Simulation summary

Task: estimate the RPBE//rev-vdW-DF2 result for atomic C adlayer on Si-terminated C54-TiSi2(111) (lateral cell area: 1.36 nm²) (remark: not checked against measurements; lies above a mixture of thinner and denser layers in rev-vdW-DF2).
Answer: mean formation energy per adsorbate (2.2 per nm², against CH4(g) and H2(g)) 1.98 eV

Task: estimate the HSE06 ΔSCF on r2SCAN+rVV10 geometries result for a surface Ga atom (bonded to 4 O; 2.5 Å below the surface's top heavy atom) of bare a-InGaZnO4 (remark: its lab check passed, but had no case like this; one small patch, and a learned potential made the glass).
Answer: core-level Ga 2p3/2 binding-energy shift (relative to the substrate's own line) -0.35 eV

Q: What does r2SCAN give for an In atom (bonded to 4 O and 1 H; to 5 O without the defect; 1.96 Å from the defect) at an O vacancy holding one H (charge +1; as H on metal; the missing O was bonded to 3 In; nearest metals In at 2.0 Å, In at 2.1 Å, In at 2.5 Å, Ga at 3.2 Å and In at 3.5 Å) in a-InGaO (In:Ga = 1:1) (remark: not checked against measurements; a learned potential made the glass; without the cell's charged background, about 0.2 eV higher per unit of positive charge; with the core hole its sign may differ)?
A: The initial-state In 1s binding-energy shift (relative to its element's mean in the defect-free film) is 0.59 eV and the initial-state In 1s binding-energy shift (relative to the same atom without the defect) is 0.57 eV.

Q: What does r2SCAN with HSE06 band edges give for a Be-for-Zr substitution (BeZr) in monoclinic ZrO2 [P21/c] (μi = μi(pure element) for every species) (remark: not checked against measurements)?
A: The formation energy with Fermi level in mid gap is 5.96 eV and the most stable charge with Fermi level in mid gap is -2 e.

Task: estimate the PBEsol on HSE06 geometries result for the model's 21 Al atoms bonded to four O in the amorphous Al2O3 in a stack of a-Al2O3/a-InGa3Zn2O8 stack (remark: atoms' shifts narrowly missed their lab check; one small model of the interface; the frozen core made Al's shifts 12% off in test molecules).
Answer: mean initial-state Al 2p binding-energy shift (relative to the mean line inside the amorphous Al2O3) -0.06 eV, lowest initial-state Al 2p binding-energy shift (relative to the mean line inside the amorphous Al2O3) -0.71 eV and highest initial-state Al 2p binding-energy shift (relative to the mean line inside the amorphous Al2O3) 0.75 eV

Task: estimate the RPBE//PBE0-D3(BJ) result for the gas-phase reaction MoOCl → MoCl + O (remark: not checked against measurements).
Answer: reaction enthalpy at 298 K 632.0 kJ/mol

Q: What does DD-PBE0 give for an O vacancy in amorphous In-Ga-Zn oxide (In:Ga:Zn = 5:1:3) (mean over sites) (remark: a learned potential made the glass; not checked against measurements)?
A: The lowest single-hop barrier (charge +2, the vacancy moves) is 0.66 eV.

Q: What does rev-vdW-DF2 give for the reaction CH3CHCH2* → CH3CHCH* + H* on Mo(321) (remark: not checked against measurements)?
A: The reaction energy (each species adsorbed separately) is -0.47 eV.